DFT results

When stillwellite-type SrBPO5 (P3221) is calculated with LC-ωPBE, the strong-absorption edge at α = 10 × 10⁴ cm⁻¹ is 14.93 eV, the spectral reflectance at 589 nm is 3.687 %, the refractive index at 589 nm is 1.475, the extinction coefficient at 589 nm is 0.000, the refractive index at 193 nm is 1.512 and the extinction coefficient at 193 nm is 0.000.